one N atom replacing one O atom in a-InGaZnO4 at a reduced density of 5.24 g/cm³ (at an O site originally bonded to Ga at 1.82 Å, In at 2.15 Å, In at 2.19 Å) was studied in r²SCAN (remark: a learned potential made the glass; not checked against measurements, and a related check on crystals missed; one site in one model), where its reaction energy E_r for occupying the vacant O site from ½N2 (charge state going from 0 to -1, electron chemical potential at the CBM, negative if downhill) equals 0.58 eV and its reaction energy E_r for occupying the vacant O site from ½N2 (charge state going from +2 to -1, electron chemical potential at the CBM, negative if downhill) equals 0.08 eV.